Q: What does r2SCAN give for tetragonal PdNa2H4 (I4/mmm)?
A: The magnitude of C_Q(H) is 0.065 MHz and the H NQR frequency ν_NQR (highest line) is 0.049 MHz.

Task: estimate the r2SCAN result for orthorhombic Pd2NdGe (Pnma).
Answer: magnitude of C_Q(Ge) 24.0 MHz and Ge NQR frequency ν_NQR (highest line) 3.70 MHz

Q: What does r2SCAN+rVV10 give for C9H6BrNO (C2/c)?
A: The magnitude of C_Q(N) is 4.07 MHz, the N NQR frequency ν_NQR (highest line) is 3.20 MHz, the electric field gradient (EFG) V_zz at bromine nuclei is 74.3 ×10²¹ V/m², the EFG asymmetry (Br) is 0.11, the magnitude of C_Q(Br) is 555 MHz and the Br NQR frequency ν_NQR (highest line) is 278 MHz.

Task: estimate the r2SCAN result for tetragonal Rh2Hf2Mg (P4/mbm).
Answer: magnitude of C_Q(Hf) 1331 MHz, Hf NQR frequency ν_NQR (highest line) 276 MHz, electric field gradient (EFG) V_zz at rhodium nuclei 4.93 ×10²¹ V/m² and EFG asymmetry (Rh) 0.18